Simulation summary

We ran r²SCAN on Si3Ge in the P-4m2 structure with 1.56% substitution of Ge by N (1.9×10²⁰ cm⁻³) (ordered-alloy crystal, periodically repeated neutral dopant, fixed undoped r2SCAN cell, mirror-only (m) site, no spin–orbit coupling) (remark: not checked against measurements; another form is close in energy, and other methods may prefer it) and found that its energy of the conduction valley at 0.33 along Γ→Z above the CBM, undoped host is 0.189 eV. When Si3Ge (P-4m2) with Te on 0.694% of the Si sites (2.5×10²⁰ cm⁻³) (ordered alloy, periodic array of neutral dopants, site beside 2 Si and 2 Ge, at the undoped r2SCAN lattice, site symmetry mm2, no spin-orbit coupling) is calculated with LAK on r2SCAN geometries (remark: not checked against measurements; another form is close in energy, and other methods may prefer it; its carriers are neither clearly free nor bound), the energy of the conduction valley at 0.33 along Γ→Z above the CBM, undoped host is 0.156 eV and the change in the conduction valley energy at 0.33 of the Γ→Z path relative to the band edge due to doping is 0.002 eV.